With RPBE, we obtain for vanadium at a substitutional site in hcp Co (P6₃/mmc, hexagonal) a m_loc (solute) of -1.4 μ_B and a change in total magnetic moment due to the defect of -5.1 μ_B. With DFT (PBEsol), we obtain for vanadium at a substitutional site in Cu (Fm-3m, cubic) a m_loc (solute) of 1.5 μ_B and a change in total magnetic moment due to the defect of 2.3 μ_B. With DFT (PBEsol), we obtain for In at a substitutional site in bcc Fe (Im-3m, cubic) a m_loc (solute) of 0.0 μ_B and a change in total magnetic moment due to the defect of -3.6 μ_B. Calculations on Cr on Ir's site in fcc Ir (Fm-3m) with DFT (PBEsol) yield a m_loc (solute) of 0.0 μ_B and a change in total magnetic moment due to the defect of 0.0 μ_B. Calculations on the Ni–vacancy pair (V_Rh–Ni_Rh) in Rh (Fm-3m, cubic) (in the lowest form on its migration path) with r2SCAN meta-GGA yield a m_loc (solute) of 0.8 μ_B and a change in total magnetic moment due to the defect of 2.0 μ_B. With r2SCAN meta-GGA, we obtain for Mo at a substitutional site in fcc Ag a m_loc (solute) of 3.0 μ_B and a change in total magnetic moment due to the defect of 3.5 μ_B. With r2SCAN meta-GGA, we obtain for the W–vacancy pair (V_Au–W_Au) in Au (Fm-3m, cubic) (in the lowest form on its migration path) a m_loc (solute) of 1.7 μ_B and a change in total magnetic moment due to the defect of 2.9 μ_B. Calculations on Cr at a substitutional site in body-centered cubic Ta with RPBE yield a m_loc (solute) of 0.0 μ_B and a change in total magnetic moment due to the defect of 0.0 μ_B. Calculations on the Co–vacancy pair (V_Nb–Co_Nb) in body-centered cubic Nb (in the lowest form on its migration path) with r2SCAN meta-GGA yield a m_loc (solute) of 1.4 μ_B and a change in total magnetic moment due to the defect of 0.4 μ_B. Calculations on Zr at a substitutional site in fcc Ni with RPBE yield a m_loc (solute) of -0.2 μ_B and a change in total magnetic moment due to the defect of -4.0 μ_B. With RPBE, we obtain for Co at a substitutional site in face-centered cubic Pt a m_loc (solute) of 2.2 μ_B and a change in total magnetic moment due to the defect of 7.1 μ_B. Calculations on the Mn–vacancy pair (V_Mo–Mn_Mo) in body-centered cubic Mo (in the lowest form on its migration path) with r2SCAN meta-GGA yield a m_loc (solute) of 3.4 μ_B and a change in total magnetic moment due to the defect of 3.0 μ_B.